DFT results

crystal & case & theory & remark & enthalpy at 298 K relative to the separated reactants [kJ/mol] \\
\hline
pre-reaction complex of the gas-phase insertion TaBr$_5$ + SiH$_2$ → Ta(SiH$_2$Br)Br$_4$ & spin singlet & PBE0-D3(BJ)//ωB97X-D3(BJ) & not checked against measurements & -133.0 \\